HSEsol gives LaY2Mn4Sn4 (Immm) an electronic density of states near the Fermi level (within about 0.4 eV) of 0.435 states/eV per atom, a spin polarization P close to the Fermi level of -61.31 % and a maximum local spin moment of 4.328 μ_B. GAM predicts that Bi substituting for Ge (Bi_Ge) (site 2 of 3) in ordered NbWGe1.5Si2.5 (Pmm2) (1 out of 6) has an electronic density of states near the Fermi level (within about 0.4 eV) of 0.270 states/eV per atom. PBEsol gives a neutral B vacancy defect (Vac_B) in HfFe5B2 (Immm) (calculated in a cell of 24 atoms) an electronic density of states near the Fermi level (within about 0.4 eV) of 0.756 states/eV per atom, a spin polarization P close to the Fermi level of -13.95 %, a net μ_spin per cell of 26.77 μ_B and a maximum local spin moment of 2.084 μ_B. optB88-vdW predicts that neutral Zn on the Al site (Zn_Al) (next to 4 Ag, 3 Al and 5 Zn) in Ag3Zn4Al4 (P-1) (calculated in a cell of 33 atoms) has an electronic density of states near the Fermi level (within about 0.4 eV) of 0.308 states/eV per atom. r²SCAN+SOC predicts that a neutral Hf vacancy in HfTi2Ge2 (P4/mbm) (30-atom cell) has an electronic density of states near the Fermi level (within about 0.4 eV) of 0.687 states/eV per atom. r2SCAN predicts that MgSc2Si2 (P4/mbm) has an electronic density of states near the Fermi level (within about 0.4 eV) of 0.344 states/eV per atom. r²SCAN+SOC predicts that As substituting for Si (As_Si) (next to 5 Hf, 3 Pd and 1 Si) in Hf2PdSi2 (C2/m) (1 out of 12) has an electronic density of states near the Fermi level (within about 0.4 eV) of 0.397 states/eV per atom. r2SCAN predicts that RuPt4Pd3 (I4/mmm) has an electronic density of states near the Fermi level (within about 0.4 eV) of 1.386 states/eV per atom. r2SCAN predicts that Si substituting for Rh (Si_Rh) in L12 NbRh3 (with 4.17% silicon) has an electronic density of states near the Fermi level (within about 0.4 eV) of 0.540 states/eV per atom. rev-vdW-DF2 predicts that C substituting for B (C_B) in Mg2B (P-3m1) (1 out of 18) has an electronic density of states near the Fermi level (within about 0.4 eV) of 0.272 states/eV per atom. LDA gives MnAl (P4/mmm) an electronic density of states near the Fermi level (within about 0.4 eV) of 0.730 states/eV per atom, a spin polarization P close to the Fermi level of -34.18 % and a maximum local spin moment of 2.006 μ_B. Experiment gives MnAl (τ, P4/mmm) an ordered moment of 1.94 μB (for Mn). r2SCAN predicts that WCo5 (P-62m) has an electronic density of states near the Fermi level (within about 0.4 eV) of 0.966 states/eV per atom, a spin polarization P close to the Fermi level of -36.80 % and a maximum local spin moment of 1.558 μ_B. r2SCAN gives a neutral Ni vacancy defect (Vac_Ni) (site 3 of 3) in Ca2Ni3P4 (P-4m2) (calculated in a cell of 36 atoms) an electronic density of states near the Fermi level (within about 0.4 eV) of 0.476 states/eV per atom. SCAN predicts that La substituting for Sc (La_Sc) (13-fold site) in Sc5P4O (I4) (1 out of 15) has an electronic density of states near the Fermi level (within about 0.4 eV) of 0.225 states/eV per atom. HSE12 predicts that Pb substituting for Mo (Pb_Mo) in Ta3Mo2 (I4/mmm) (1 out of 10) has an electronic density of states near the Fermi level (within about 0.4 eV) of 0.490 states/eV per atom. AM05 predicts that MgYCu (Pbcm) has an electronic density of states near the Fermi level (within about 0.4 eV) of 0.714 states/eV per atom. PBEsol gives Zn substituting for In (Zn_In) in D019 Ti3In (P6_3/mmc) (1 out of 6) an electronic density of states near the Fermi level (within about 0.4 eV) of 1.268 states/eV per atom. PBEsol gives Ta3Te4 (P6_3/m) an electronic density of states near the Fermi level (within about 0.4 eV) of 0.387 states/eV per atom, a Hill shear modulus of 47.41 GPa, a modulus of elasticity (Hill average) of 116.8 GPa, a c11 of 112.8 GPa, a c12 of 36.21 GPa and a c13 of 54.20 GPa. r2SCAN gives Mn substituting for Mg (Mn_Mg) in Mg3Y2Cu (P6_3/mmc) (with 5.56% manganese) an electronic density of states near the Fermi level (within about 0.4 eV) of 0.901 states/eV per atom, a spin polarization P close to the Fermi level of -6.74 %, a net μ_spin per cell of 2.538 μ_B and a maximum local spin moment of 4.144 μ_B. PBEsol gives TiNbMoCu (F-43m) an electronic density of states near the Fermi level (within about 0.4 eV) of 0.897 states/eV per atom. HSE06+D3(BJ) gives Pt3TeSe5 (Cm) an electronic density of states near the Fermi level (within about 0.4 eV) of 0.161 states/eV per atom. AM05 gives Ag substituting for Cu (Ag_Cu) (next to 8 Al and 2 Ru) in RuIrCu2Al8 (P422) (1 out of 8) an electronic density of states near the Fermi level (within about 0.4 eV) of 0.444 states/eV per atom. r2SCAN predicts that Ba6Ca2Ru4O17Cl (C2/m) has an electronic density of states near the Fermi level (within about 0.4 eV) of 0.585 states/eV per atom. PBEsol predicts that Lu substituting for Sc (Lu_Sc) in ScSi2 (C2/c) (1 out of 16) has an electronic density of states near the Fermi level (within about 0.4 eV) of 0.395 states/eV per atom. AM05 gives Cd substituting for Ti (Cd_Ti) in Ti4O5 (I4/m) (with 25% cadmium) an electronic density of states near the Fermi level (within about 0.4 eV) of 0.440 states/eV per atom. rVV10 gives ordered PtSe1.8Te0.2 (P1) an electronic density of states near the Fermi level (within about 0.4 eV) of 0.322 states/eV per atom. r²SCAN+SOC predicts that a neutral Al vacancy (site 2 of 3) in Sr2Pt3AgAl4 (P-4m2) (30-atom cell) has an electronic density of states near the Fermi level (within about 0.4 eV) of 0.478 states/eV per atom. BEEF-vdW predicts that a neutral Si vacancy defect (Vac_Si) in Hf2NiSi2 (P4/mbm) (calculated in a cell of 30 atoms) has an electronic density of states near the Fermi level (within about 0.4 eV) of 0.435 states/eV per atom. WC gives Ag substituting for Zn in SrZn2 (P6/mmm) (1 in 24) an electronic density of states near the Fermi level (within about 0.4 eV) of 0.672 states/eV per atom. r2SCAN gives a neutral vanadium vacancy defect (Va_V) in Hf2VN3 (P-3m1) (calculated in a cell of 24 atoms) an electronic density of states near the Fermi level (within about 0.4 eV) of 0.295 states/eV per atom, a spin polarization P close to the Fermi level of 30.52 %, a net μ_spin per cell of 5.813 μ_B and a maximum local spin moment of 1.678 μ_B. HSE06 predicts that a neutral H interstitial (H_i) in D019 Mg3Y (calculated in a cell of 24 atoms) has an electronic density of states near the Fermi level (within about 0.4 eV) of 0.560 states/eV per atom. PBEsol gives F substituting for O (F_O) (4-fold site) in La2ScPdO6 (C2/m) (1 out of 18) an electronic density of states near the Fermi level (within about 0.4 eV) of 0.245 states/eV per atom.